We ran ωB97X-D3(BJ) on gaseous YCl3(PH3) (name: trichloro(phosphine)yttrium) and found that its center–ligand internuclear distance R(Y–Cl) is 2.452 Å, its R_Y–P is 2.850 Å, its angle subtended at Y by two Cl atoms is 120 degrees, its smallest Cl–Y–P valence angle is 91 degrees and its max. bond angle Cl-Y-P is 94 degrees.

When gaseous YCl2(OiPr)⁻ (doublet, anion of: dichloro(isopropoxo)yttrium) is calculated with ωB97X-D3(BJ), the center–ligand internuclear distance R(Y–Cl) is 2.530 Å, the R_Y–O is 2.025 Å, the angle subtended at Y by two Cl atoms is 113 degrees and the angle subtended at Y by Cl and O is 110 degrees.

When gaseous YCl2(OMe) is calculated with PBE0-D3(BJ), the Y-Cl bond length (central atom to ligand) is 2.465 Å, the Y-O bond length (central atom to ligand) is 1.968 Å, the intrinsic atomic orbital partial charge on the central yttrium is 1.36 e and the Bader charge of the central Y atom is 2.19 e.

When gaseous YCl2(NEtMe) is calculated with PBE0-D3(BJ), the Y-Cl bond length (central atom to ligand) is 2.471 Å, the Y-N bond length (central atom to ligand) is 2.100 Å, the intrinsic atomic orbital partial charge on the central yttrium is 1.27 e and the Bader charge of the central Y atom is 2.12 e.

When gaseous YCl2(SH)⁻ (doublet, anion of: dichloro(sulfanyl)yttrium) is calculated with ωB97X-D3(BJ), the center–ligand internuclear distance R(Y–Cl) is 2.508 Å, the R_Y–S is 2.600 Å, the angle subtended at Y by two Cl atoms is 118 degrees, the smallest Cl–Y–S valence angle is 110 degrees and the max. bond angle Cl-Y-S is 114 degrees.

When gaseous YCl3(AsH3)⁺ (doublet, cation of: (arsine)trichloroyttrium) is calculated with ωB97X-D3(BJ), the center–ligand internuclear distance R(Y–Cl) is 2.427 Å, the R_Y–As is 3.099 Å, the angle subtended at Y by As and Cl is 65 degrees and the angle subtended at Y by two Cl atoms is 103 degrees.